TiMoZn4 (F-43m) / HSE12 / density of states within about 0.2 eV of the Fermi energy 0.346 states/eV per atom
MoRh2 (Immm) / DFT-LDA / density of states within about 0.2 eV of the Fermi energy 1.087 states/eV per atom / ⟨vF⟩ 3.831 10⁵ m/s
B2 VRu (Pm-3m) / DFT-LDA / density of states within about 0.2 eV of the Fermi energy 1.649 states/eV per atom / ⟨vF⟩ 2.974 10⁵ m/s
YPtAu2 (I4/mmm) / r²SCAN+SOC / density of states within about 0.2 eV of the Fermi energy 0.364 states/eV per atom / ⟨vF⟩ 6.041 10⁵ m/s
TiGaSi (Cmcm), at a pressure of 3 GPa / HSE06 hybrid DFT / density of states within about 0.2 eV of the Fermi energy 0.331 states/eV per atom
Y2NiMg (P4/mmm) / HISS / density of states within about 0.2 eV of the Fermi energy 0.541 states/eV per atom
Sr2IrCuN2 (Pmmm) / r2SCAN meta-GGA / density of states within about 0.2 eV of the Fermi energy 0.256 states/eV per atom
rock-salt SnAs, at a pressure of 2 GPa / DFT (PBEsol) / density of states within about 0.2 eV of the Fermi energy 0.304 states/eV per atom / ⟨vF⟩ 15.37 10⁵ m/s / arithmetic mean of the Voigt and Reuss shear moduli 37.46 GPa / Hill-averaged Young's modulus 97.72 GPa / C11 182.8 GPa / C12 33.48 GPa
ordered Ta0.5Nb0.5C (I41/amd) / DFT-LDA / density of states within about 0.2 eV of the Fermi energy 0.348 states/eV per atom
W2Ga (I4/mcm) / HSE06 hybrid DFT / density of states within about 0.2 eV of the Fermi energy 0.435 states/eV per atom
TaSi (Pnma), -0.5% axial strain in the [001] direction / r²SCAN+SOC / density of states within about 0.2 eV of the Fermi energy 0.472 states/eV per atom / E(ε) − E(0) 0.423 meV atom⁻¹ / uniaxial tensile stress (negative in compression) -1.817 GPa
TaV2W3 (Amm2), lattice fixed to that of TaNb2W3 / WC / density of states within about 0.2 eV of the Fermi energy 0.965 states/eV per atom